DFT results

HSE gives Sr2Au2Zn3Si3 (space group C2) (remark: doubtful: the cell and its end members may not have kept one structure) an energy of mixing from SrAuZn3 and SrAuSi3 in the I4mm structure of 25.18 meV/atom.